First-principles data

Task: estimate the r2SCAN+rVV10 result for Rb₃KNp₂Se₆ (C2/m, monoclinic).
Answer: formation energy per atom -1.57 eV/atom

Task: estimate the DFT (r2SCAN) result for Y₃Co₈Zn (R3m, rhombohedral).
Answer: formation energy per atom -0.08 eV/atom

Task: estimate the DFT (r2SCAN) result for Pb₄Sn₃WO₁₃ (R3m, rhombohedral).
Answer: formation energy per atom -1.77 eV/atom

Task: estimate the DFT (r2SCAN) result for NaLiTi₃O₇ (Fmmm, orthorhombic).
Answer: formation energy per atom -3.07 eV/atom

Task: estimate the DFT (r2SCAN) result for Zn₂In₃Ga₉ (Immm, orthorhombic).
Answer: formation energy per atom 0.07 eV/atom

Task: estimate the DFT (r2SCAN) result for Pd5CuZn4 (P4/mmm).
Answer: formation energy per atom -0.52 eV/atom

Q: What does DFT (r2SCAN) give for RhPdInSn (F-43m, cubic)?
A: The formation energy per atom is -0.41 eV/atom.

Task: estimate the DFT (r2SCAN) result for Mn₃CoAsP₃ (Pm, monoclinic).
Answer: formation energy per atom -0.47 eV/atom

Task: estimate the DFT (r2SCAN) result for CsCOF₃ (P2₁/c, monoclinic).
Answer: formation energy per atom -2.15 eV/atom

Task: estimate the DFT (r2SCAN) result for Y₄GeTeS₂ (P2/m, monoclinic).
Answer: formation energy per atom -1.81 eV/atom

Task: estimate the DFT (r2SCAN) result for filled skutterudite CaRu₄P₁₂.
Answer: formation energy per atom -0.67 eV/atom

Task: estimate the DFT (r2SCAN) result for Y₃Au₂Ga₃ (Cmcm, orthorhombic).
Answer: formation energy per atom -0.86 eV/atom